## Ba$_{3}$IrO$_{6}$ (P4/mnc, #128)
r²SCAN results
field gradient Vzz (Ir): 5.50 ×10²¹ V/m²
field gradient's asymmetry (Ir): 0.02
quadrupole coupling size (Ir): 108 MHz
highest NQR line (Ir): 54.2 MHz

## SrCu2O4 (I41/a), holes
HSE06+SOC results
remark: The holes are so heavy that they may hop rather than move in bands, which the calculation assumes
Seebeck coefficient at 900 K (doping 1e+18 per cm³): 908 μV/K
Seebeck coefficient at 900 K (doping 1e+19 per cm³): 710 μV/K
Seebeck coefficient at 900 K (doping 1e+20 per cm³): 511 μV/K
Seebeck coefficient at 900 K (doping 1e+21 per cm³): 311 μV/K

## Na$_{4}$HgP$_{2}$ (R-3m, #166), vacant mercury site
HSE06 results
transition level above valence band (-1/-2): 1.49 eV
transition level below conduction band (-1/-2): 0.09 eV

## ScCrN2 (R-3m)
r²SCAN+SOC results
orbital moments (spins along [0.50 1 0.41], Cr): -0.021 μB
orbital moments (spins along [0.50 1 −0.08], Cr): -0.019 μB

## KHfS$_{2}$F (P2$_{1}$/m, #11), sulfur-on-fluorine antisite, under the most favorable growth conditions for the defect
r²SCAN with HSE06 band edges results
remark: further charges may be stable
formation energy with Fermi level at valence band top (charge +2): -0.59 eV

## BaSr3Zn2 (C2/m)
r²SCAN results
net magnetic moment: 0.0 μB/atom

## ScMnSi (P-62m, #189)
r²SCAN+SOC results
magnetic anisotropy constant: 0.078 MJ/m³
magnetic anisotropy energy: 0.024 meV per magnetic atom

## YScIr$_{2}$ (Cmmm, #65)
r²SCAN results
field gradient Vzz (Ir): 7.71 ×10²¹ V/m²
field gradient's asymmetry (Ir): 0.38
quadrupole coupling size (Ir): 152 MHz
highest NQR line (Ir): 77.8 MHz